Formula; System; Method; Shortest bond length Ru-Ru [Å]; Longest bond length Ru-Ru [Å]; Bond length Ru-F (to the adsorbate) [Å]
bare Ru(0001) surface; "surface Ru atom (bonded to 9 Ru, and to F of the adsorbate; level with the adsorbate-free surface's top heavy atom; one of 3 alike) beside intact adsorbed TaF5, surface coverage 0.99 nm⁻²"; r2SCAN+rVV10; 2.59; 2.74; 2.23